DFT (PBEsol) run on TaRu3Ge2(110) surface (P4/mmm), 8.5 Å thick film finished: work function Φ = 4.6 eV
SevenNet-l3i5 (machine-learned potential) run on Ga3Al2PSb4 (R3m) finished: bulk modulus B = 46 GPa
hybrid DFT (HSE06) run on Ti4Rh4AsP3 (P-43m) finished: elastic Debye temperature θD = 425.1 K
OFR2 run on SrIn5 (F-43m) finished: average DOS within approximately ±0.4 eV of the Fermi level = 0.557 states/eV per atom
SCAN+rVV10 run on ZrMnGe (Pnma), (010) surface, 7.4 Å film (remark: doubtful) finished: work function Φ = 4.2 eV
HISS run on Zr6ZnN (P-1), Zr-site Nb (Nb_Zr) (13-fold site), 1 of 18 replaced finished: average DOS within approximately ±0.4 eV of the Fermi level = 0.545 states/eV per atom
DFT-LDA run on Cu3Au-type Pd3Sn, Pd-site Sb (Sb_Pd), 1 of 24 replaced (remark: doubtful: it includes the strain energy of another functional's geometry) finished: substitutional energy = 1.4 eV
DFT (r2SCAN) run on 4H-zinc(II) sulfide finished: lattice constant a = 3.808 Å, unit-cell parameter c = 12.47 Å [measured: a = 3.82, c = 12.48 Å (4H)]